Calculated properties

## KLiTe [P4/nmm]
GW (G₀W₀@PBE) results
computed E<sub>g</sub>: 3.9 eV